Simulation summary

formula  system  method  remark  result
Q³ α-cristobalite SiO2(101) surface (4.9 SiOH nm⁻²)  band of the O-H stretch of OH bonded to Ru and Si (one mode per cell) at the reacting site before the step O-Ru(C5H5)* + H2O + H2O → O-Ru(OH)* + CpH + H2O (earlier: RuCp2 binds at O-H and loses Cp as CpH), in-plane cell area of 1.6 nm²  r2SCAN+rVV10  not checked against measurements  IR band intensity per simulation cell (electric field along the surface normal) 7.9 km/mol
otherwise hydrogen-covered silicon (110) face  band of the Ge-H stretch of GeH3 bonded to Ge (mixed with the Si-H stretch of SiH bonded to three Si; 2 modes per cell) at the reacting site after the step Ge2H6(g) → GeH3* + GeH3* (at two bonded surface atoms (bare Ge and bare Ge)), in-plane cell area of 1.3 nm²  r2SCAN+rVV10  not checked against measurements; the product may have lower forms  IR band intensity per simulation cell (electric field along the surface normal) 7.1 km/mol
amorphous Si3N4 surface terminated with 4.3 NH2 and 4.3 NH groups per nm²  band of the wag of NH2 bonded to Si (the higher in wavenumber of 2 such; one mode per cell) at the reacting site after the step N-H* + SiMe3(NMe2) → N-SiMe3* + HNMe2, in-plane cell area of 1.2 nm²  PBEsol  not checked against measurements; one small patch, and a learned potential made the glass; the product may have lower forms; rough, from few k-points  in-plane IR intensity per cell (x + y) 110 km/mol
clean Mo(110) surface  band of the W-F stretch of F bonded to W (one mode per cell) at the reacting site after the step WF6 → WF5* + F*, in-plane cell area of 1.1 nm²  PBEsol  not checked against measurements; the product may have lower forms  IR band intensity per simulation cell (electric field along the surface normal) 110 km/mol
amorphous InGaZnO4 with 6.9 OH per nm²  band of the O-H stretch of OH bonded to Ga (one mode per cell) at the reacting site after the step O-Si(SiCl3)Cl2* + H2O → O-Si(SiCl3)Cl(OH)* + HCl (earlier: Si2Cl6 binds at O-H and loses Cl as HCl; SiCl3 = trichlorosilyl), 1.2 nm² cell  rev-vdW-DF2  not checked against measurements; one small patch, and a learned potential made the glass; the product may have lower forms  IR band intensity per simulation cell (electric field along the surface normal) 5.4 km/mol
otherwise H-covered Ge(110)  band of the antisymmetric deformation of CH3 bonded to Si (2 modes per cell) at the reacting site after the step SiH3CH3(g) → SiH2CH3* + H* (at two bonded surface atoms (bare Ge and bare Ge)), 1.4 nm² cell  PBEsol  not checked against measurements; the product may have lower forms  IR band intensity per simulation cell (electric field along the surface normal) 1.4 km/mol
hydroxylated α-Al2O3(0001) with a bridging OH density of 15.3 nm⁻²  band of the O-H stretch of hydrogen-bonded OH bonded to two Al (the 4th highest in wavenumber of 4 such; one mode per cell) at the reacting site after the step O-H* + (O)2HfCl2* → (O)3HfCl* + HCl (earlier: HfCl4 binds at O-H and loses Cl as HCl, then the grafted group loses Cl as HCl to another O-H), in-plane cell area of 1.4 nm²  rev-vdW-DF2  not checked against measurements; the product may have lower forms  IR band intensity per simulation cell (electric field along the surface normal) 0.1 km/mol
4H-SiC(11-20) slab with H atoms on the remaining surface sites  band of the Si-H stretch of SiH bonded to three C (the lower in wavenumber of 2 such; one mode per cell) beside the reacting site before the step SiH4(g) → SiH3* + H* (at two bonded surface atoms (bare Si and bare C)), in-plane cell area of 1.1 nm²  PBEsol  not checked against measurements  IR band intensity per simulation cell (electric field along the surface normal) 24 km/mol
clean Ru(0001) surface  band of the antisymmetric N-C stretch of CH3 bonded to N (mixed with the rock of CH3 bonded to N; the lower in wavenumber of 2 such; 2 modes per cell) at the reacting site after the step Ta(NMe2)5 → Ta(NMe2)4* + NMe2*, in-plane cell area of 1.0 nm²  r2SCAN+rVV10  not checked against measurements; the product may have lower forms  IR band intensity per simulation cell (electric field along the surface normal) 0.2 km/mol
a-HfO2 with 6.7 surface OH sites per nm²  band of the antisymmetric Hf-O stretch of O bonded to two Hf (mixed with the bend of OH bonded to two Hf; one mode per cell) at the reacting site after the step O-H* + HfCl4 → O-HfCl3* + HCl, in-plane cell area of 1.2 nm²  PBEsol  not checked against measurements; one small patch, and a learned potential made the glass; the product may have lower forms  IR band intensity per simulation cell (electric field along the surface normal) 37 km/mol
hydroxylated hexagonal La2O3(0001) with 10.0 × 10¹⁴ OH per cm²  band of the bend of OH bonded to Hf and La (mixed with the bend of OH bonded to three La; one mode per cell) at the reacting site after the step O-HfCl3* + H2O → O-HfCl2(OH)* + HCl (earlier: HfCl4 binds at O-H and loses Cl as HCl), in-plane cell area of 1.2 nm²  PBEsol  not checked against measurements; one of several forms of this termination; the product may have lower forms; less sure, as it couples to atoms that were held  IR band intensity per simulation cell (electric field along the surface normal) 10 km/mol
clean Rh(111) surface  band of the scissor of CH2 bonded to C and two Rh (mixed with the antisymmetric deformation of CH3 bonded to C; one mode per cell) at the reacting site before the step Et* + H* → C2H6 (earlier: C2H6 dissociates at a bond to H), in-plane cell area of 1.0 nm²  PBEsol  not checked against measurements  IR band intensity per simulation cell (electric field along the surface normal) 0.1 km/mol